- OH-terminated amorphous HfO2 (6.7 OH nm⁻²), reaction O-[C3H9Si]* + GaCl3 → O-GaCl2* + [C3H9Si]Cl at a full inhibitor layer of (dimethylamino)trimethylsilane (bound by SiMe3(NMe2) + H* → SiC3H9* + C2H7N; 2.5 per nm²), less one molecule per cell,, 1.19 nm² surface unit cell: rev-vdW-DF2//r2SCAN+rVV10 (remark: not checked against measurements; one patch of a glass that a learned potential made) apparent barrier (transition state vs. separated reactants) 0.49 eV, energy of the adsorbed products relative to the separated reactants -0.35 eV, ΔE, separated reactants → separated products 0.16 eV
- clean Cu(111) surface, reaction SiH3(NSi2H6) → SiH3* + NSi2H6* at a full inhibitor layer of butanethiol (bound by BuSH → C4H9S* + ½ H2; 6.1 per nm²), less one molecule per cell,, 1.48 nm² surface unit cell: optB88-vdW//r2SCAN+rVV10 (remark: not checked against measurements; from a constrained structure, not a true saddle; the inhibitors move aside, over an unknown barrier) apparent barrier (transition state vs. separated reactants) 2.09 eV, activation barrier from the adsorbed state 2.73 eV, shift of the transition-state energy by the inhibitor, inhibited less uninhibited surface, each at its best site 1.51 eV
- bare Rh(111), reaction [C5H14NSi]* + HfCl4 → Cl* + [C5H14NSi]HfCl3* at a full inhibitor layer of (dimethylamino)trimethylsilane (bound by SiMe3(NMe2) → SiC5H14N* + ½ H2; 2.0 per nm²), 0.99 nm² cell: r2SCAN+rVV10 (remark: not checked against measurements; r2SCAN+rVV10's magnetism here may be an artefact) apparent barrier (transition state vs. separated reactants) 0.32 eV, activation barrier from the adsorbed state 1.04 eV, energy of the adsorbed products relative to the separated reactants -0.04 eV
- clean Mo(110) surface, reaction Ta(NtBu)(NMe2)3 → Ta(NtBu)(NMe2)2* + NMe2* (Ta(NtBu)(NMe2)3 = (tert-butylimido)tris(dimethylamido)tantalum) at a full inhibitor layer of (dimethylamino)trimethylsilane (bound by SiMe3(NMe2) → SiC5H14N* + ½ H2; 2.0 per nm²), 1.54 nm² surface unit cell: optB88-vdW//r2SCAN+rVV10 (remark: not checked against measurements; from a constrained structure, not a true saddle; the inhibitors move aside, over an unknown barrier) apparent barrier (transition state vs. separated reactants) 1.11 eV, activation barrier from the adsorbed state 2.05 eV, shift of the transition-state energy by the inhibitor, inhibited less uninhibited surface, each at its best site 4.56 eV